Calculated properties

crystal	space group	system	theory	result	experiment
GeSn2N4	Pm	-	PET-OMat-S (machine-learned potential)	volume 15 Å³/atom	-
Co4AgCu3	I4/mmm	-	DFT-PBE	theoretical band gap 0.0 eV	-
CdZnAl4O8	F-43m	-	SevenNet-l3i5 (machine-learned potential)	bulk modulus 183 GPa	-
ordered Si0.5Ge0.5	P-6m2	biaxially strained by -1% in the (10-10) plane	GW (G₀W₀@PBE)	theoretical band gap 0.7 eV	Si0.5Ge0.5 (alloy, amorphous): optical gap = 1.43 eV (film, hydrogenated a-Si,Ge:H, about 50 at.% Ge, magnetron sputtered, Tauc plot)
Ge7Si	Pmm2	-3% biaxial strain in the (100) plane	Tersoff (force field)	energy relative to the unstrained cell 24.30 meV/atom; mean in-plane stress, positive in tension -6.046 GPa	-
manganese(II) sulfide	Cmc21	keeping the MnSe lattice	DFT-r2SCAN	magnetic moment 0.0 μB/atom	-
CrMoNi6	P-6m2	at 2.5 GPa	DFT-PBEsol	lattice constant a 4.969 Å; lattice constant c 4.112 Å; density 9.446 g/cm³; mean distance to the nearest neighbour 2.475 Å; mean distance from the Cr site to its 12 nearest neighbours 2.496 Å	-
L11 PtCu	R-3m	uniaxially strained by -2% along [0001]	DFT (LDA)	density of states within about 0.2 eV of the Fermi level 0.413 states/eV per atom; mean Fermi velocity 7.527 10⁵ m/s; energy relative to the unstrained cell 5.668 meV/atom; uniaxial stress, positive in tension -7.000 GPa	-
PbCdSSe	P3m1	uniaxially strained by -0.5% along [11-20]	HSE06@PBE	theoretical band gap 1.0 eV	-
zirconium diiodide	-	two-dimensional structure	DFT (LDA)	ionization potential 4.3 eV	-
Ca2CdCuS4	P4/mmm	-	PET-OMAD-S (machine-learned potential)	volume 20 Å³/atom	-
HgZnS2	P3m1	+0.5% biaxial strain in the (10-10) plane	DFT-PBEsol	theoretical smallest direct gap 0.346 eV	-